| Compound | Case | Method | Remark | Electron energy at the peak of the ionization cross section [eV] |
|---|---|---|---|---|
| gaseous HCNH | name: iminomethyl radical | binary-encounter-Bethe (BEB) theory on Hartree-Fock orbitals with an ωB97M-V threshold | not checked against measurements | 79 |
| gaseous SiHFCl | name: chlorofluorosilyl radical | binary-encounter-Bethe (BEB) theory on Hartree-Fock orbitals with an ωB97M-V threshold | not checked against measurements | 76 |
| gaseous iPrOH | name: isopropanol | binary-encounter-Bethe (BEB) theory on Hartree-Fock orbitals with an ωB97M-V threshold | not checked against measurements | 82 |
| gaseous CH2F | name: fluoromethyl radical | binary-encounter-Bethe (BEB) theory on Hartree-Fock orbitals with an ωB97M-V threshold | not checked against measurements | 96 |
| gaseous HOCH2CH2OH | name: ethylene glycol | binary-encounter-Bethe (BEB) theory on Hartree-Fock orbitals with an ωB97M-V threshold | not checked against measurements | 89 |
| gaseous SnF3 | name: tin trifluoride | binary-encounter-Bethe (BEB) theory on Hartree-Fock orbitals with an ωB97M-V threshold | not checked against measurements | 108 |
| gaseous HNSi | name: iminosilylene | binary-encounter-Bethe (BEB) theory on Hartree-Fock orbitals with an ωB97M-V threshold | not checked against measurements | 62 |
| gaseous CH2FCH=CH2 | name: 3-fluoropropene | binary-encounter-Bethe (BEB) theory on Hartree-Fock orbitals with an ωB97M-V threshold | not checked against measurements | 86 |
| gaseous CF3CH=CF2 | name: 1,1,3,3,3-pentafluoropropene | binary-encounter-Bethe (BEB) theory on Hartree-Fock orbitals with an ωB97M-V threshold | not checked against measurements | 117 |
| gaseous GeOF2 | name: difluorooxogermanium | binary-encounter-Bethe (BEB) theory on Hartree-Fock orbitals with an ωB97M-V threshold | not checked against measurements | 104 |
| gaseous Hdmpd | name: 2,4-dimethyl-1,3-pentadiene | binary-encounter-Bethe (BEB) theory on Hartree-Fock orbitals with an ωB97M-V threshold | not checked against measurements | 74 |
| gaseous norbornadiene | name: bicyclo[2.2.1]hepta-2,5-diene | binary-encounter-Bethe (BEB) theory on Hartree-Fock orbitals with an ωB97M-V threshold | not checked against measurements | 74 |
| gaseous CCl3O | name: trichloromethoxy radical | binary-encounter-Bethe (BEB) theory on Hartree-Fock orbitals with an ωB97M-V threshold | not checked against measurements | 79 |
| gaseous CF3NO | name: trifluoronitrosomethane | binary-encounter-Bethe (BEB) theory on Hartree-Fock orbitals with an ωB97M-V threshold | not checked against measurements | 120 |
| gaseous CF3 | name: trifluoromethyl radical | binary-encounter-Bethe (BEB) theory on Hartree-Fock orbitals with an ωB97M-V threshold | not checked against measurements | 125 |
| gaseous n-C5H12 | name: pentane | binary-encounter-Bethe (BEB) theory on Hartree-Fock orbitals with an ωB97M-V threshold | not checked against measurements | 75 |
| gaseous SnH3F | name: fluorotrihydridotin | binary-encounter-Bethe (BEB) theory on Hartree-Fock orbitals with an ωB97M-V threshold | not checked against measurements | 73 |
| gaseous triaz | name: the neutral radical of the 1,3-diisopropyltriazenido ligand | binary-encounter-Bethe (BEB) theory on Hartree-Fock orbitals with an ωB97M-V threshold | not checked against measurements | 80 |
| gaseous C2HF3 | name: trifluoroethylene | binary-encounter-Bethe (BEB) theory on Hartree-Fock orbitals with an ωB97M-V threshold | not checked against measurements | 111 |
| gaseous C3F3 | name: trifluoropropargyl radical | binary-encounter-Bethe (BEB) theory on Hartree-Fock orbitals with an ωB97M-V threshold | not checked against measurements | 105 |
| gaseous c-C4H2F6 | name: 1,1,2,2,3,3-hexafluorocyclobutane | binary-encounter-Bethe (BEB) theory on Hartree-Fock orbitals with an ωB97M-V threshold | not checked against measurements; its ionization threshold is unsure | 118 |
| gaseous CH2tBu | name: neopentyl radical | binary-encounter-Bethe (BEB) theory on Hartree-Fock orbitals with an ωB97M-V threshold | not checked against measurements | 75 |
| gaseous CH2FCF3 | name: 1,1,1,2-tetrafluoroethane | binary-encounter-Bethe (BEB) theory on Hartree-Fock orbitals with an ωB97M-V threshold | not checked against measurements; its ionization threshold is unsure | 119 |
| gaseous imidazole | - | binary-encounter-Bethe (BEB) theory on Hartree-Fock orbitals with an ωB97M-V threshold | not checked against measurements | 80 |
| gaseous CF3CH2OCF2CHF2 | name: 1,1,2,2-tetrafluoroethyl 2,2,2-trifluoroethyl ether | binary-encounter-Bethe (BEB) theory on Hartree-Fock orbitals with an ωB97M-V threshold | not checked against measurements | 120 |
| gaseous AcOnBu | name: butyl acetate | binary-encounter-Bethe (BEB) theory on Hartree-Fock orbitals with an ωB97M-V threshold | not checked against measurements | 84 |
| gaseous SiF4 | name: silicon tetrafluoride | binary-encounter-Bethe (BEB) theory on Hartree-Fock orbitals with an ωB97M-V threshold | not checked against measurements; its ionization threshold is unsure | 123 |
| gaseous CHF2OCH3 | name: difluoromethyl methyl ether | binary-encounter-Bethe (BEB) theory on Hartree-Fock orbitals with an ωB97M-V threshold | not checked against measurements | 104 |
| gaseous H2S2 | name: disulfane | binary-encounter-Bethe (BEB) theory on Hartree-Fock orbitals with an ωB97M-V threshold | not checked against measurements | 62 |
| gaseous iPr-fmd | name: the neutral radical of the N,N'-diisopropylformamidinato ligand | binary-encounter-Bethe (BEB) theory on Hartree-Fock orbitals with an ωB97M-V threshold | not checked against measurements | 79 |
| gaseous n-Si4H10 | name: tetrasilane | binary-encounter-Bethe (BEB) theory on Hartree-Fock orbitals with an ωB97M-V threshold | not checked against measurements | 58 |
| gaseous CF3SO3H | name: trifluoromethanesulfonic acid | binary-encounter-Bethe (BEB) theory on Hartree-Fock orbitals with an ωB97M-V threshold | not checked against measurements | 114 |